Compound	Symmetry	Functional	Density of states within about 0.2 eV of the Fermi level [states/eV per atom]
Pt6GeSi2	P-6	LAK	0.185